DFT-r2SCAN run on Ni5Y2Zn5 (space group Pmmm, no. 47) finished: Y 4d projected DOS at the Fermi level (states/eV per Y atom) = 0.83, Ni 3d projected DOS at the Fermi level (states/eV per Ni atom) = 0.49, Zn 3d projected DOS at the Fermi level (states/eV per Zn atom) = 0.017
r2SCAN+rVV10 shifted to the HSE06 gap run on O2Pd (space group Cmce, no. 64) finished: refractive index at 589 nm for light polarized along a = 3.49, real part of the refractive index for E ∥ b at 589 nm = 3.35, nc(589 nm) = 2.66
r2SCAN+rVV10 run on TlZnInCl4 (space group P21/m) finished: mh* along b = 1.1 mₑ, effective mass of holes at 7° to the c-axis = 1.3 mₑ, effective mass of holes at 7° to the bc-plane normal = 6.1 mₑ
DFT-r2SCAN run on Au4Si3Sr2Zn (space group P-4m2, no. 115) finished: D(EF) with spin-orbit interaction = 0.40 per eV per atom
r2SCAN shifted to the HSE06 gap run on Ba2CoN2 (space group C2/m, no. 12) finished: real part of the refractive index for E ∥ b at 589 nm = 2.35, principal refractive index at 589 nm (axis nearly normal to the ab plane) = 2.77, refractive index at 589 nm for light polarized at 6° to a = 3.12
DFT-r2SCAN run on FeNiPtV (space group I-4m2, no. 119) finished: V 3d projected DOS at the Fermi level (states/eV per V atom) = 0.98, Fe 3d projected DOS at the Fermi level (states/eV per Fe atom) = 0.69, Ni 3d projected DOS at the Fermi level (states/eV per Ni atom) = 0.66, Pt 5d projected DOS at the Fermi level (states/eV per Pt atom) = 0.34
DFT-r2SCAN run on CuIn2 (space group C2/c, no. 15) finished: DOS at the Fermi level = 0.34 per eV per atom
r2SCAN+U+rVV10 run on Cl6CrKSr (space group P-31c, no. 163) finished: absolute value of the nuclear quadrupole coupling constant of strontium = 33.9 MHz, highest Sr NQR frequency = 5.65 MHz, zz component of the Cr electric-field-gradient tensor in its principal axis system = -0.172 ×10²¹ V/m², η of the EFG at Cr = 0.00, absolute value of the nuclear quadrupole coupling constant of chromium = 0.625 MHz, highest Cr NQR frequency = 0.312 MHz